Crystal	Symmetry	System	Functional	Remark	Result
monoclinic HfO2	P21/c	Tc on Hf's site, net spin 1 μB at charge +2 and 2 μB at charge +1	HSE06	the host also self-traps holes; such barriers missed their lab check, and real ones can be far lower	classical capture barrier from the configuration-coordinate curves (hole capture at charge +1) 0.00 eV; Marcus capture barrier (hole capture at charge +1) 0.00 eV
indium gallium zinc oxide (InGaZnO$_4$)	P2/m, no. 10	Zn on the Ga site, ordered cations, spin moment of 1 μB in the 0 charge state and 0 μB in the -1 charge state	HISS	from an extrapolated curve; such barriers missed their lab check, and real ones can be far lower	classical capture barrier from the configuration-coordinate curves (hole capture at charge -1) 0.00 eV
4H-carborundum	-	substitutional Be on the C site, quasi-cubic C site, spin moment 1 μB in charge state +3 and 0 μB in charge state +2	HISS	it has rearranged away from the named sites; a lower electronic state was found; from an extrapolated curve; such barriers missed their lab check, and real ones can be far lower	classical capture barrier from the configuration-coordinate curves (electron capture at charge +3) 0.85 eV
gallium mononitride (GaN)	-	substitutional Ge on the N site, spin magnetic moments of 2 and 1 μB in charge states +1 and 0, respectively	HISS	the carrier changes its orbital on the way; from an extrapolated curve; such barriers missed their lab check, and real ones can be far lower	classical capture barrier from the configuration-coordinate curves (electron capture at charge +1) 1.16 eV; classical capture barrier from the configuration-coordinate curves (hole capture at charge 0) 0.54 eV
baddeleyite (zirconium(IV) oxide)	-	vacant O site, O sublattice position coordinated by 4 Zr atoms, mean separation 2.21 Å, total spin magnetization 1 μB (charge state +1), 0 μB (charge state 0), metastable state of the +1 defect	HISS	such barriers missed their lab check, and real ones can be far lower	classical capture barrier from the configuration-coordinate curves (electron capture at charge +1) 0.21 eV; Marcus capture barrier (electron capture at charge +1) 0.19 eV
β-trisilicon tetranitride	P6$_3$/m, no. 176	O interstitial next to a H interstitial, spin magnetic moments of 1 and 0 μB in charge states -2 and -3, respectively, metastable in charge state -3	HISS	one charge is never the lowest (negative U); the pair isn't bound at some charges; such barriers missed their lab check, and real ones can be far lower	classical capture barrier from the configuration-coordinate curves (electron capture at charge -2) 0.39 eV; Marcus capture barrier (electron capture at charge -2) 0.35 eV
elemental silicon (Si)	-	H interstitial next to a substitutional Ag dopant, spin magnetic moments of 1 and 0 μB in charge states -1 and -2, respectively	HISS	this level is far from its measurements; such barriers missed their lab check, and real ones can be far lower	classical capture barrier from the configuration-coordinate curves (electron capture at charge -1) 0.01 eV; Marcus capture barrier (electron capture at charge -1) 0.02 eV
α-quartz SiO2	P3221	Se on O's site, net spin 2 μB at charge +2 and 1 μB at charge +1, in a metastable form at charge +1	HSE06	the spin is unsure; the carrier changes its orbital on the way; such barriers missed their lab check, and real ones can be far lower	classical capture barrier from the configuration-coordinate curves (hole capture at charge +1) 0.10 eV; Marcus capture barrier (hole capture at charge +1) 0.08 eV
monoclinic gallium sesquioxide	-	substitutional Te on the O site, O sublattice position coordinated by 3 Ga atoms, mean separation 1.91 Å, total spin magnetization 0 μB (charge state +6), 1 μB (charge state +5), metastable state of the +6 defect	HISS	it has rearranged away from the named sites; the same atoms are lower as another defect; one charge is never the lowest (negative U); an unsure charge correction; the host also self-traps holes; such barriers missed their lab check, and real ones can be far lower	classical capture barrier from the configuration-coordinate curves (hole capture at charge +5) 0.00 eV; Marcus capture barrier (hole capture at charge +5) 0.01 eV
hexagonal La2O3	P-3m1	Y on La's site, net spin 1 μB at charge +1 and 0 μB at charge 0	HISS	the host also self-traps holes; such barriers missed their lab check, and real ones can be far lower	classical capture barrier from the configuration-coordinate curves (hole capture at charge 0) 0.01 eV; Marcus capture barrier (hole capture at charge 0) 0.01 eV
germanium (Ge)	-	H interstitial next to a substitutional C dopant, spin magnetic moments of 1 and 0 μB in charge states 0 and -1, respectively, metastable in charge state -1	r2SCAN	such barriers missed their lab check, and real ones can be far lower	classical capture barrier from the configuration-coordinate curves (electron capture at charge 0) 0.02 eV; Marcus capture barrier (electron capture at charge 0) 0.02 eV; Marcus capture barrier (hole capture at charge -1) 0.07 eV